Calculated properties

1. amorphous Si3N4 with 4.3 NH2 and 4.3 NH per nm², reaction [C2F3O2]* + Hf(NMe2)4 → NMe2* + [C2F3O2]Hf(NMe2)3 (Hf(NMe2)4 = tetrakis(dimethylamido)hafnium) at a full inhibitor layer of CF3COOH (bound by CF3COOH + NH2* → C2O2F3* + NH3; 3.4 per nm²), less one molecule per cell,, 1.16 nm² cell: ωB97M-V//r²SCAN+rVV10 (remark: not checked against measurements; its edge-sharing tetrahedra may be unusually reactive; one patch of a glass that a learned potential made; the slab has a lower form) reaction energy before product desorption, relative to the separated reactants -1.52 eV, reaction energy between isolated reactants and isolated products -0.86 eV
2. zirconium nitride (ZrN) (space group Fm-3m, No. 225), vacancy-mediated migration of aluminum, on Zr's site, paired with a vacancy of Zr, rich limits set by the pure elements or spontaneous vacancies, ignoring other compounds: RPBE on r²SCAN geometries (remark: the same calculation in r2SCAN missed its lab check; diffusion in real samples may be far faster) activation energy for diffusion including vacancy formation in the zirconium-rich limit 5.39 eV, activation energy for diffusion including vacancy formation in the nitrogen-rich limit 3.42 eV
3. gaseous Ta(NEt)Br3, name: tribromo(ethylimido)tantalum: ωB97M-V without VV10//ωB97X-D3(BJ) (remark: not checked against measurements) orientationally averaged static electronic polarizability 20.8 Å³
4. N_O in amorphous In-Zn oxide (In:Zn = 5:1), at an O site originally bonded to Zn at 1.97 Å, Zn at 2.01 Å, In at 2.16 Å, In at 2.18 Å: HSE06 (relaxed in HSE06) (remark: a learned potential made the glass; not checked against measurements, and a related check on crystals missed; one site in one model) effective electron correlation energy (U) -0.46 eV
5. interstitially B-doped Σ9 (114)[1-10] symmetric tilt GB of bcc W, one B atom per 0.21 nm² of boundary, pulled along its normal at 0 K with the lateral lattice held, 34-site bicrystal 4.5 Å across at its narrowest with boundaries 13 Å apart, strain counted from the clean bicrystal's length, tension positive: r²SCAN normal stress under 18% tensile strain 45.1 GPa, normal stress under 18.75% tensile strain 45.7 GPa
6. Pca2_1 ZrO2:(La,Y) with 6.25% La and 6.25% Y on the cation sublattice and 3.12% charge-compensating V_O on the O sublattice, stress-free, one quasi-random Zr28La2Y2O62 cell: r²SCAN+rVV10 (remark: not checked against measurements; the polar phase is strongly distorted) a 5.266 Å, unit-cell dimension along the b axis 5.129 Å, c-axis length 5.163 Å
7. the gas-phase reaction GaH2(OtBu) → GaH2(OH) + Me2C=CH2: transition-state theory on PBE0-D3(BJ) (remark: not checked against measurements) log10 k_uni (s⁻¹) in the high-pressure limit at 200 °C -12.7, log10 k_uni (s⁻¹) in the high-pressure limit at 300 °C -8.0, log10 k_uni (s⁻¹) in the high-pressure limit at 400 °C -4.7
8. surface-bound C2H5 on the mixed Al/Sc-terminated (111) plane of Al3Sc, 1.16 nm² cell: rev-vdW-DF2 (remark: at best metastable in rev-vdW-DF2; a forced packing, past saturation) eΦ at an adsorbate coverage of 12.1 per nm² 3.65 eV, mean Bader partial charge summed over each adsorbate, at 12.1 adsorbates per square nanometer -0.67 e
9. gas-phase reaction [In(NEt2)3]2 → 2 In(NEt2)3: PBE0-D3(BJ) (remark: not checked against measurements) enthalpy of dissociation at 298 K 172.3 kJ mol⁻¹, entropy of reaction at 298 K and 1 bar 275 J/(mol K)
10. amorphous In-Ga-Zn oxide (In:Ga:Zn = 2:1:2), Zn atom (neighbours O at 1.97, 1.97, 1.98 and 2.16 Å; nearest metal Ga at 2.69 Å; 2.2 Å from the defect) at an O vacancy (charge +2; the missing O was bonded to 1 Ga and 3 Zn; nearest metals Ga at 1.8 Å, Zn at 2.0 Å, Zn at 2.2 Å, Zn at 2.7 Å and In at 3.6 Å): LAK ΔSCF on r²SCAN geometries (remark: not checked against measurements; a learned potential made the glass; without the cell's charged background, about 0.2 eV higher per unit of positive charge) Zn 2p XPS binding energy shift vs. the mean over Zn atoms in the defect-free film 0.50 eV
11. hydrogenated amorphous silicon carbonitride (a-SiCN:H, 39 at.% H, Si36N22C28H54 cell), reaction Si-C + NH3 → Si-NH2 + H-C of one molecule with one Si-C bond, at one 1.96 Å bond picked for a low transition state, with the attacked Si bonded to 1 N and 3 C, and the leaving C to 1 H and 3 Si at angles of 102°, 111° and 121° to the bond, with the molecule beside it, before it reacts: r²SCAN+rVV10 (remark: the glass is a bond-switching model) distance of the departing carbon atom from the attacked silicon atom 1.96 Å, Si–N distance (attacked atom to the molecule's N) 4.56 Å, distance d(N–H) between the molecule's N and the H being transferred 1.02 Å, distance d(C–H) between the leaving and transferred atoms 3.51 Å
12. otherwise clean Si(001) 2×1 surface with one substitutional Sn atom dimerised with the first atom, reaction Cl* + H* → HCl(g) (recombinative desorption) at neighbouring atoms of two dimers in one row (Si-Cl and Si-H), 2.36 nm² cell: rev-vdW-DF2//r²SCAN+rVV10 (remark: r2SCAN+rVV10 missed its lab check on barriers; no saddle was found) activation energy E_a 2.49 eV